At the r2SCAN level, a dilute solid solution of boron in Ti₅Sn₂N₃ (titanium tin nitride) in R3̄m shows an enthalpy of solution of B substituting for N of -1.30 eV, a heat of solution of boron on the nitrogen sublattice at the solubility limit of 0.02 eV and a misfit volume of substitutional boron on the nitrogen sublattice of 3.6 Å^3.
At the r2SCAN level, a dilute B solute in Ti3GeN2 in P63/mmc shows an enthalpy of solution of B substituting for N of -0.07 eV, a heat of solution of boron on the nitrogen sublattice at the solubility limit of 0.90 eV and a misfit volume of substitutional boron on the nitrogen sublattice of 4.5 Å^3.
At the r2SCAN level, a dilute solid solution of boron in ScHf₃N₄ (scandium hafnium nitride) in Pm3̄m shows an enthalpy of solution of B substituting for N of -1.54 eV, a heat of solution of boron on the nitrogen sublattice at the solubility limit of -0.03 eV and a misfit volume of substitutional boron on the nitrogen sublattice of 5.1 Å^3.